First-principles data

Q: What does DFT-r2SCAN give for C2/m β-Ga2O3 with 4.17% W-for-Ga substitution (1.6×10²¹ dopants per cm³) (periodic array of neutral dopants, site beside 6 O, at the undoped r2SCAN lattice, lowest competing form, site symmetry m) (remark: not checked against measurements)?
A: The energy relative to the preferred form with site symmetry m is 1.09 eV, the mean W nearest-neighbour bond length is 2.045 Å, the shortest W nearest-neighbor distance is 1.937 Å, the longest bond length around W is 2.138 Å and the off-centre displacement of tungsten is 0.02 Å.